First-principles data

According to r²SCAN+rVV10, an individual Ti adatom on the bare Ta-terminated (0001) face of θ-phase TaN (remark: this method missed its lab check on metal adatoms; the program warned about an electronic state; the slab's magnetism may be an artefact) has an energy change on adsorbing an isolated atom on the surface (negative if bound) of -5.230 eV.
According to r²SCAN+rVV10, a single Rh adatom on Rh(111) with Cu in a quarter of its top layer (remark: this method missed its lab check on metal adatoms; the program warned about an electronic state; the slab's magnetism may be an artefact; the added element's arrangement is assumed) has an energy change on adsorbing an isolated atom on the surface (negative if bound) of -4.158 eV.
According to PBEsol, a single cobalt adatom on Ru(0001) whose surface layer is a quarter Si (remark: the same calculation in r2SCAN+rVV10 missed its lab check on metal adatoms; the added element's arrangement is assumed) has an energy change on adsorbing an isolated atom on the surface (negative if bound) of -4.759 eV.
According to PBEsol, a single Mo adatom on a MoSe2 monolayer (remark: the same calculation in r2SCAN+rVV10 missed its lab check on metal adatoms; functionals disagree on its spin) has an energy change on adsorbing an isolated atom on the surface (negative if bound) of -1.451 eV.
According to PBEsol, an individual Mo atom on the (100) surface of Cu (remark: the same calculation in r2SCAN+rVV10 missed its lab check on metal adatoms) has an energy change on adsorbing an isolated atom on the surface (negative if bound) of -3.159 eV.
At the RPBE level, a single cobalt adatom on Ta(110) whose surface layer is a quarter Al (remark: the same calculation in r2SCAN+rVV10 missed its lab check on metal adatoms; the added element's arrangement is assumed) shows an energy change on adsorbing an isolated atom on the surface (negative if bound) of -4.284 eV.
At the r²SCAN+rVV10 level, a single Mo adatom on bare Si(100), with buckled dimers (p(2×2)) (remark: this method missed its lab check on metal adatoms; it lies within the top layers, so is no ordinary adatom) shows an energy change on adsorbing an isolated atom on the surface (negative if bound) of -4.281 eV.
At the HSE06+D3(BJ)//r²SCAN+rVV10 level, a single Pt adatom on bare GaN(10-10) (remark: the same calculation in r2SCAN+rVV10 missed its lab check on metal adatoms) shows an energy change on adsorbing an isolated atom on the surface (negative if bound) of -3.810 eV.